{"compound": "Hf2VAu", "space_group": "No. 129", "method": "r²SCAN", "energy of formation [eV per atom]": -0.3}
{"compound": "zinc-blende boron phosphide", "space_group": "No. 216", "expt.": "formation enthalpy -29 kcal/mol (cubic, 295 K, from violet phosphorus)", "method": "r2SCAN+rVV10", "energy of formation [eV per atom]": -0.5}
{"compound": "Cu3MoO3", "space_group": "No. 65", "method": "r²SCAN", "energy of formation [eV per atom]": -1.1}
{"compound": "PbNd2Si2Se8", "space_group": "No. 9", "method": "r2SCAN+rVV10", "energy of formation [eV per atom]": -1.2}